C4H6N7NaO2 [P2_1/c] / r2SCAN+rVV10 / band gap pressure coefficient: -85.4 meV/GPa / computed band-gap deformation potential dE_g/d ln V: 1.79 eV / computed slope of the minimum direct gap vs. ln(V/V0): 1.65 eV / inverse volume compressibility: 21.0 GPa
Cu2F5 [P-1] / r²SCAN / band gap pressure coefficient: -19.7 meV/GPa / computed band-gap deformation potential dE_g/d ln V: 0.87 eV / computed slope of the minimum direct gap vs. ln(V/V0): 0.75 eV / fractional change in magnetic moment per fractional change in volume: -0.55 / inverse volume compressibility: 44.3 GPa
C20H12Cl4N2O2 [P-1] / r2SCAN+rVV10 / band gap pressure coefficient: -113 meV/GPa / computed band-gap deformation potential dE_g/d ln V: 1.39 eV / computed slope of the minimum direct gap vs. ln(V/V0): 1.37 eV / inverse volume compressibility: 12.3 GPa
C16H19OP [Pc] / r2SCAN+rVV10 / band gap pressure coefficient: -72.0 meV/GPa / computed band-gap deformation potential dE_g/d ln V: 0.90 eV / computed slope of the minimum direct gap vs. ln(V/V0): 0.69 eV / inverse volume compressibility: 12.4 GPa
PSe2 [C2/m] / r2SCAN+rVV10 / band gap pressure coefficient: -11.6 meV/GPa / computed band-gap deformation potential dE_g/d ln V: 0.22 eV / computed slope of the minimum direct gap vs. ln(V/V0): 4.21 eV / inverse volume compressibility: 18.7 GPa
BaTh(PO4)2 [C2/c] / r²SCAN / band gap pressure coefficient: 38.4 meV/GPa / computed band-gap deformation potential dE_g/d ln V: -2.84 eV / computed slope of the minimum direct gap vs. ln(V/V0): -2.79 eV / inverse volume compressibility: 74.0 GPa
Ca2MgAsP [Cmc21] / r²SCAN / band gap pressure coefficient: -17.1 meV/GPa / computed band-gap deformation potential dE_g/d ln V: 0.85 eV / computed slope of the minimum direct gap vs. ln(V/V0): 0.18 eV / inverse volume compressibility: 49.9 GPa
double perovskite Sr2DyRuO6 / r²SCAN (remark: 4f levels left out; 4f moments left out) / band gap pressure coefficient: -4.7 meV/GPa / computed band-gap deformation potential dE_g/d ln V: 0.72 eV / computed slope of the minimum direct gap vs. ln(V/V0): 0.62 eV / fractional change in magnetic moment per fractional change in volume: 0.11 / inverse volume compressibility: 152 GPa
barium tellurite [P2_1/m] / r²SCAN / band gap pressure coefficient: -39.2 meV/GPa / computed band-gap deformation potential dE_g/d ln V: 1.85 eV / inverse volume compressibility: 47.3 GPa
TiBr2F [Immm] / r2SCAN+U+rVV10 / band gap pressure coefficient: -45.9 meV/GPa / computed band-gap deformation potential dE_g/d ln V: 0.99 eV / computed slope of the minimum direct gap vs. ln(V/V0): 0.98 eV / fractional change in magnetic moment per fractional change in volume: 0.08 / inverse volume compressibility: 21.6 GPa
Tl3SbS4 [P-1] / r2SCAN+rVV10 / band gap pressure coefficient: -139 meV/GPa / computed band-gap deformation potential dE_g/d ln V: 3.13 eV / computed slope of the minimum direct gap vs. ln(V/V0): 2.74 eV / inverse volume compressibility: 22.6 GPa
BaZrNb2O8 [P-3m1] / r²SCAN / band gap pressure coefficient: 4.8 meV/GPa / computed band-gap deformation potential dE_g/d ln V: -0.31 eV / computed slope of the minimum direct gap vs. ln(V/V0): -0.98 eV / inverse volume compressibility: 63.9 GPa
C15H12S4 [P2_12_12] / r2SCAN+rVV10 / band gap pressure coefficient: -90.1 meV/GPa / computed band-gap deformation potential dE_g/d ln V: 1.05 eV / computed slope of the minimum direct gap vs. ln(V/V0): 0.52 eV / inverse volume compressibility: 11.7 GPa
Ag2Zn(SCN)4 [C2/c] / r²SCAN / band gap pressure coefficient: -5.5 meV/GPa / computed band-gap deformation potential dE_g/d ln V: 0.05 eV / computed slope of the minimum direct gap vs. ln(V/V0): -0.03 eV / inverse volume compressibility: 10.0 GPa
Al2(HPO3)3 [P63/m] / r²SCAN / band gap pressure coefficient: 64.4 meV/GPa / computed band-gap deformation potential dE_g/d ln V: -2.09 eV / computed slope of the minimum direct gap vs. ln(V/V0): -0.66 eV / inverse volume compressibility: 32.5 GPa
C4H12Cl4Se2Te [P2_1/c] / r2SCAN+rVV10 / band gap pressure coefficient: -9.7 meV/GPa / computed band-gap deformation potential dE_g/d ln V: 0.10 eV / computed slope of the minimum direct gap vs. ln(V/V0): 0.41 eV / inverse volume compressibility: 10.6 GPa
NiSO3·6H2O [R3] / r2SCAN+U+rVV10 / band gap pressure coefficient: 171 meV/GPa / computed band-gap deformation potential dE_g/d ln V: -6.07 eV / computed slope of the minimum direct gap vs. ln(V/V0): -6.06 eV / fractional change in magnetic moment per fractional change in volume: -0.01 / inverse volume compressibility: 35.5 GPa
GaPO3Se [P1] / r²SCAN / band gap pressure coefficient: 37.6 meV/GPa / computed band-gap deformation potential dE_g/d ln V: -1.01 eV / computed slope of the minimum direct gap vs. ln(V/V0): -2.39 eV / inverse volume compressibility: 27.0 GPa
ordered BaHf0.125Ti0.875O3 [I4mm] / r²SCAN / band gap pressure coefficient: 12.3 meV/GPa / computed band-gap deformation potential dE_g/d ln V: -1.53 eV / inverse volume compressibility: 124 GPa
CaCo2Mn4O12 [P1] / r2SCAN+U+rVV10 / band gap pressure coefficient: -17.2 meV/GPa / computed band-gap deformation potential dE_g/d ln V: 1.21 eV / computed slope of the minimum direct gap vs. ln(V/V0): 1.19 eV / fractional change in magnetic moment per fractional change in volume: 0.22 / inverse volume compressibility: 70.0 GPa
TlCuHfS3 [Cmcm] / r²SCAN / band gap pressure coefficient: 2.6 meV/GPa / computed band-gap deformation potential dE_g/d ln V: -0.12 eV / computed slope of the minimum direct gap vs. ln(V/V0): -0.07 eV / inverse volume compressibility: 44.4 GPa
BaBiO(AsO4) [C2/m] / r²SCAN / band gap pressure coefficient: 31.0 meV/GPa / computed band-gap deformation potential dE_g/d ln V: -1.69 eV / inverse volume compressibility: 54.6 GPa
Ni3(PO4)2·8H2O [C2/m] / r2SCAN+U+rVV10 / band gap pressure coefficient: 13.1 meV/GPa / computed band-gap deformation potential dE_g/d ln V: -0.70 eV / computed slope of the minimum direct gap vs. ln(V/V0): -0.70 eV / fractional change in magnetic moment per fractional change in volume: -0.01 / inverse volume compressibility: 53.4 GPa
SrCd2Sb2 [P-3m1] / r2SCAN+rVV10 / band gap pressure coefficient: 46.2 meV/GPa / computed band-gap deformation potential dE_g/d ln V: -2.05 eV / computed slope of the minimum direct gap vs. ln(V/V0): -2.32 eV / inverse volume compressibility: 44.3 GPa